Q: What does HSE06 on r2SCAN+rVV10 geometries give for monoclinic (P21/c) HfO2 with Mg on 6.25% of the cation sites and compensating vacancies on 3.12% of the O sites (clamped to the polar phase's (111) plane at +2% biaxial strain, in its own lowest orientation, one quasi-random Hf30Mg2O62 cell) (remark: not checked against measurements)?
A: The highest occupied level relative to that of the polar Pca2_1 film, aligned at the anions is -0.11 eV and the conduction band edge relative to that of the polar Pca21 film, with levels aligned at the anions is -0.22 eV.

Q: What does HSE06 on r2SCAN+rVV10 geometries give for ZrO2 + 6.25 at.% Al + 6.25 at.% Ta (cation basis), orthorhombic Pbca, antipolar (clamped to the polar phase's (001) plane at 0% biaxial strain, in its own lowest orientation, one quasi-random Zr28Al2Ta2O64 cell) (remark: not checked against measurements)?
A: The highest occupied level relative to that of the polar Pca2_1 film, aligned at the anions is -0.04 eV and the conduction band edge relative to that of the polar Pca21 film, with levels aligned at the anions is -0.15 eV.

Q: What does HSE06 on r2SCAN+rVV10 geometries give for orthorhombic antipolar ZrO2 (space group No. 61, Pbca) containing aluminum on 12.5% of its cation sites and charge-balancing oxygen vacancies on 3.12% of its O sites (clamped to the polar phase's (111) plane at 0% biaxial strain, in its own lowest orientation, one quasi-random Zr28Al4O62 cell) (remark: not checked against measurements; the polar phase is strongly distorted)?
A: The highest occupied level relative to that of the polar Pca2_1 film, aligned at the anions is 0.08 eV and the conduction band edge relative to that of the polar Pca21 film, with levels aligned at the anions is -0.20 eV.

Task: estimate the HSE06 on r2SCAN+rVV10 geometries result for HfO2:Sn (6.25 cat%) in the monoclinic P21/c phase (clamped to the polar phase's (001) plane at -2% biaxial strain, in its own lowest orientation, one quasi-random Hf30Sn2O64 cell) (remark: not checked against measurements).
Answer: highest occupied level relative to that of the polar Pca2_1 film, aligned at the anions -0.07 eV and conduction band edge relative to that of the polar Pca21 film, with levels aligned at the anions -0.23 eV

Task: estimate the HSE06 on r2SCAN+rVV10 geometries result for polar orthorhombic (Pca21) Hf0.5Zr0.5O2 with Sc on 12.5% of the cation sites and compensating vacancies on 3.12% of the O sites (clamped to the polar phase's (111) plane at +2% biaxial strain, in its own lowest orientation, one quasi-random Hf14Zr14Sc4O62 cell) (remark: not checked against measurements; the polar phase is strongly distorted; the best-oriented polar phase is strongly distorted).
Answer: highest occupied level relative to that of the polar Pca2_1 film, aligned at the anions 0.00 eV and conduction band edge relative to that of the polar Pca21 film, with levels aligned at the anions 0.00 eV

Q: What does HSE06 on r2SCAN+rVV10 geometries give for Hf0.5Zr0.5O2 in space group Pca2₁ (No. 29) (clamped to the polar phase's (011) plane at +3% biaxial strain, in its own lowest orientation, one quasi-random Hf16Zr16O64 cell) (remark: not checked against measurements)?
A: The highest occupied level relative to that of the polar Pca2_1 film, aligned at the anions is 0.00 eV and the conduction band edge relative to that of the polar Pca21 film, with levels aligned at the anions is 0.00 eV.

Q: What does HSE06 on r2SCAN+rVV10 geometries give for yttrium- and niobium-codoped HfO2, space group Pbcn (No. 60), cation-site fractions 6.25% Y and 6.25% Nb (clamped to the polar phase's (001) plane at 0% biaxial strain, in its own lowest orientation, one quasi-random Hf28Y2Nb2O64 cell) (remark: not checked against measurements)?
A: The highest occupied level relative to that of the polar Pca2_1 film, aligned at the anions is -0.33 eV and the conduction band edge relative to that of the polar Pca21 film, with levels aligned at the anions is 0.09 eV.

Q: What does HSE06 on r2SCAN+rVV10 geometries give for t-phase Hf0.5Zr0.5O2 (P42/nmc) with 12.5% Gd (cation-site basis) and 3.12% compensating O vacancies (O-site basis) (clamped to the polar phase's (111) plane at +2% biaxial strain, in its own lowest orientation, one quasi-random Hf14Zr14Gd4O62 cell) (remark: not checked against measurements; the polar phase is strongly distorted; the tetragonal cell is distorted, and is tetragonal only on average; 4f levels left out)?
A: The highest occupied level relative to that of the polar Pca2_1 film, aligned at the anions is -0.01 eV and the conduction band edge relative to that of the polar Pca21 film, with levels aligned at the anions is 0.35 eV.

Task: estimate the HSE06 on r2SCAN+rVV10 geometries result for polar orthorhombic (Pca21) HfO2 with Be on 3.12% of the cation sites and compensating vacancies on 1.56% of the O sites (clamped to the polar phase's (111) plane at 0% biaxial strain, in its own lowest orientation, one quasi-random Hf31BeO63 cell) (remark: not checked against measurements).
Answer: highest occupied level relative to that of the polar Pca2_1 film, aligned at the anions 0.00 eV and conduction band edge relative to that of the polar Pca21 film, with levels aligned at the anions 0.00 eV

Task: estimate the HSE06 on r2SCAN+rVV10 geometries result for Pca2₁ HfO2 with Al on 6.25% and Nb on 6.25% of the cation sites (clamped to the polar phase's (001) plane at -2% biaxial strain, in its own lowest orientation, one quasi-random Hf28Al2Nb2O64 cell) (remark: not checked against measurements).
Answer: highest occupied level relative to that of the polar Pca2_1 film, aligned at the anions -0.05 eV and conduction band edge relative to that of the polar Pca21 film, with levels aligned at the anions -0.04 eV

Q: What does HSE06 on r2SCAN+rVV10 geometries give for polar orthorhombic (Pca21) ZrO2 with uncompensated vacancies on 3.12% of the O sites (clamped to the polar phase's (111) plane at +2% biaxial strain, in its own lowest orientation, Zr32O62 cell) (remark: not checked against measurements)?
A: The highest occupied level relative to that of the polar Pca2_1 film, aligned at the anions is 0.00 eV and the conduction band edge relative to that of the polar Pca21 film, with levels aligned at the anions is 0.00 eV.